First-principles data

## heterophase boundary joining fcc Al(111) to C11b-structured MoSi2(110), listed from the bottom up, matched at 7:3 surface cells, strained by up to 2.5%, each crystal's close-packed rows turned from the last one's by 19°
DFT-PBEsol results
remark: the same calculation in r2SCAN missed its lab check; an idealized interface
work of adhesion between the lower Al and the upper MoSi2: 2.55 J/m²

## copper at the coincidence-lattice interface of rhodium (111) with the titanium-terminated (111) face of TiN, one solute atom per 1.00 nm², matched at 16:13 surface cells, rotated by 13.9°, TiN strained by -0.4% and -0.4%
DFT-PBEsol results
remark: the same calculation in r2SCAN missed its lab check; an idealized interface, with no sites tried inside the TiN; the conductor would break within itself first
ΔW_sep per solute atom (Rice-Wang), solute on the TiN fracture surface, negative for embrittlement: 0.07 eV

## amorphous InGaZnO4 of low density (4.75 g/cm³), Zn atom (bonded to 4 O at 1.86 to 2.08 Å), defect-free, quenched sample 6
HSE06 on r2SCAN geometries results
remark: such values missed their lab check; a learned potential made the glass
C_Q(⁶⁷Zn): -25.3 MHz

## reaction TiCp(NH)Cl2* → Ti(HCl)CpNCl* on N/Ti-terminated TiN(100)
RPBE//rev-vdW-DF2 results
remark: this method puts whole depositions too far uphill
reaction energy for separately adsorbed reactants and products: 2.45 eV

## amorphous InGaZnO_x (In/Ga/Zn molar ratio 3/1/1), O atom (bonded to 3 In and 1 Zn; 3.59 Å from the defect) at interstitial H (charge -1; as a hydroxyl; nearest metals In at 2.5 Å, Zn at 2.7 Å, In at 2.7 Å, In at 2.8 Å and Zn at 3.1 Å)
DFT (r2SCAN) results
remark: such values missed their lab check; a learned potential made the glass; it may ionize in a larger cell; metals trap two of the electrons, and in HSE06 such forms are almost never as stable as charge +1
¹⁷O QCC (C_Q): 2.08 MHz
quadrupolar asymmetry: 0.08

## α-cristobalite SiO2(101) with 4.9 single silanols per nm², etch step (*O)Si(OH)3 + H2O(g) + H2O(g) → *OH + H2O(g) + Si(OH)4(g) (H2O breaking the last Si-O back bond, with a second H2O as the proton's relay; once the site has reacted with 2 H2O), 1.63 nm² cell
r2SCAN+rVV10 results
length of the newly formed O-H bond in the product: 0.97 angstrom

## H-terminated Ge(100)-(2×1) with one H per dimer atom, reaction Ge-H* + Sn(NMe2)4 → Ge-Sn(NMe2)3* + HNMe2 (ligand exchange on a hydrogen-ended surface), 1.28 nm² cell
HSE06-D3(BJ)//r2SCAN+rVV10 results
remark: not checked against measurements
reactant adsorption energy (negative if bound): -0.88 eV
reaction energy after desorption of the gaseous product, relative to the separated reactants: -1.65 eV
reaction energy excluding product desorption (separated reactants to adsorbed products): -1.87 eV
E_des of the gaseous product: 0.22 eV

## N diffusion toward the bulk at the Cu(111) surface, 2.0 N atoms/nm², from its most stable site up to 2.15 Å deep to that 2.15 to 4.3 Å deep
BEEF-vdW on rescaled rev-vdW-DF2 geometries results
ZPE-uncorrected overall barrier: 1.53 eV

## cubic cobalt disilicide (CoSi2) (space group Fm-3m), 0.2 at.% excess Co
RPBE + transition-state theory with r2SCAN vibrations results
remark: the same calculation in r2SCAN missed its lab check on diffusion in compounds; a lower path may exist
diffusion activation energy Q of Co for net transport, not tracer diffusion, at 300 °C: 2.32 eV

## the gas-phase reaction AgCl(PMe3) → AgCl + PMe3
r2SCAN-D4//PBE0-D3(BJ) results
remark: not checked against measurements
bond dissociation energy at 298 K (as an enthalpy): 198.0 kJ mol⁻¹

## amorphous Si2N2O, one triplet O2 molecule, at one cell's bottleneck, in a ring of 6 Si, 5 N and 1 O atoms, centred 1.85 Å from the nearest atom of the undisturbed glass, closest contact O to N 2.36 Å
PBE0-D3(BJ) on r2SCAN+rVV10 geometries results
remark: not checked against measurements; a learned potential made the glass; the search can miss sites where the gas takes an electron or reacts; for the intact gas, which may also react with the glass
permeation activation energy EP (maximum along the most favorable pathway through the glass, measured from the free gas): 3.13 eV
migration energy Em (deepest site to the peak of the lowest-barrier path across the glass): 2.50 eV

## Fe(C5H5)2(s), molecular crystal, space group P21/c, 2 formula units per primitive cell
rev-vdW-DF2 results
⟨Fe–C⟩: 2.039 angstrom
shortest intermolecular C···H distance: 2.74 angstrom
shortest intermolecular hydrogen–hydrogen contact distance: 2.30 angstrom
shortest intermolecular carbon–carbon contact distance: 3.50 angstrom

## HfO2 (space group Pca21), vacancy of O next to interstitial H, in its lowest form at each charge
hybrid DFT (HSE06) results
remark: not checked against measurements
defect relaxation volume in charge state -3 at EF = E_VBM: 7.0 Å^3
relaxation volume at charge -3, Fermi level at the bottom of the conduction band: 2.8 Å^3
linear strain dependence of the formation energy under in-plane biaxial tension on (001), defect charge -3, Fermi level pinned at the valence band edge: -33 meV/%
first derivative of the defect formation energy with respect to tensile strain, [100] uniaxial stress, q = -3, Fermi level pinned at the top of the valence band: 63 meV/%

## MoCl5 on the (110) surface of molybdenum precovered with 3.6 CH3 species per nm², 1.12 nm² cell
RPBE//rev-vdW-DF2 results
remark: the same calculation in rev-vdW-DF2 missed its lab check on clean surfaces; a bond is so stretched that an adsorbate may be little more than its pieces; an adsorbed state may be short-lived; it may split as it lands
adsorption energy ΔE_ads (exothermic negative): -3.96 eV
adsorption energy penalty vs. the clean surface (positive = weaker binding): 0.13 eV

## splitting of surface-bound SiH3OC(CH3)(CHC(CH3)(O)) into surface-bound acac and SiH3 fragments on the NiSi2(111) slab terminated by silicon, acac: acetylacetonate
optB88-vdW//rev-vdW-DF2 results
remark: the same calculation in rev-vdW-DF2 missed its lab check
transition-state energy referenced to the vapor-phase reactant: -0.97 eV

## the intermediate in the aqueous cleavage of the Si-O bond of Si(CH3)2F-OSiH3 (a cluster model of a low-k organosilicate) by water, 3 further explicit waters, in pure water, associative path; at this point: adduct
B3LYP-D4/C-PCM results
Si–O distance to the leaving group: 1.905 angstrom